cubic MgHfNi₄ (#216), neutral vacant hafnium site (Va_Hf), vs. pure elements, 24 atoms/cell by PBEsol → formation energy 3.12 eV
MgSc2HfN4 (P2/m), neutral Hf vacancy, 32-atom cell, from the pure elements by SevenNet-l3i5 (machine-learned potential) → formation energy 9.81 eV
triclinic Sc₆C₂PSe₃ (#2), neutral vacant scandium site (Va_Sc) (next to 2 C, 1 P and 3 Se), vs. pure elements, 36 atoms/cell by r²SCAN → formation energy 4.64 eV
orthorhombic HfZr₂O (#52), neutral vacant oxygen site (Va_O), vs. pure elements, 32 atoms/cell by r2SCAN+D3(BJ) → formation energy 6.10 eV